Simulation summary

crystal	case	functional	remark	result
*CNC(CH3)NC + *O → *CNC(CH2)NC + *OH on Ru(0001)	-	harmonic transition-state theory on optB88-vdW//rev-vdW-DF2	the same calculation in rev-vdW-DF2 missed its lab check on barriers	log10 of the forward rate constant in s⁻¹ (200 °C, per site at unit coverages) -3.2; log10 of the forward rate constant in s⁻¹ (300 °C, per site at unit coverages) -0.6; log10 of the forward rate constant in s⁻¹ (400 °C, per site at unit coverages) 1.2; log10 of the backward rate constant in s⁻¹ (300 °C, per site at unit coverages) 8.6
N2(ads) → 2 N(ads) on Mo(110) with 10.7 preadsorbed O atoms per nm²	surface cell area 1.12 nm²	harmonic transition-state theory on rev-vdW-DF2	this method missed its lab check on clean surfaces' barriers; the layer has a lower arrangement that the search missed; the barrier may be far too high, as the path may not begin at the reactant's lowest pose; the layer rearranges into a higher form than its reference, and a lower one may exist	log10 of the forward rate constant in s⁻¹ (200 °C) -0.2; log10 of the forward rate constant in s⁻¹ (300 °C) 1.9; log10 of the forward rate constant in s⁻¹ (400 °C) 3.3; log10 of the reaction probability per collision from the gas (300 °C, if the layer doesn't block it) -7.7